Crystal & Case & Method & Remark & Electron affinity [eV] \\
\hline
W$_2$MoS$_3$Se$_3$ & free-standing 2D crystal, in-plane uniaxial ε = +1.2%, ⊥ shortest lattice translation & DFT (PBEsol) & doubtful & 3.68 \\
plumbous oxide & free-standing 2D crystal & DFT (PBE) & - & 2.04 \\
boron antimonide & free-standing 2D crystal & DFT (PBEsol) & - & 4.25 \\
tin monotelluride & free-standing 2D crystal, in-plane uniaxial ε = -1.5%, ⊥ shortest lattice translation & DFT (PBE) & doubtful: the k-points may have missed a band edge, or a crossing of bands & 3.48 \\
gallium monotelluride & free-standing 2D crystal, biaxial in-plane strain ε = +0.75% & PBE+D3(BJ) & - & 3.82 \\
GeS & sheet & LAK & doubtful & 3.84 \\
germanium(II) selenide & free-standing 2D crystal, biaxial in-plane strain ε = -3% & DFT (LDA) & - & 3.55 \\
indium(II) sulfide & free-standing 2D crystal, biaxial in-plane strain ε = +0.5% & DFT (PBE) & - & 3.78 \\
HfZrSeS3O2 & sheet, +1% biaxial strain in its plane & DFT (PBE) & doubtful & 3.98 \\
germanium disulphide & free-standing 2D crystal & LAK & - & 4.04 \\
TaReS$_4$ & free-standing 2D crystal & DFT (LDA) & - & 4.54 \\
MoZrTaS6 & sheet, on the lattice of MoZrTaSe6 & DFT (r2SCAN) & - & 5.58 \\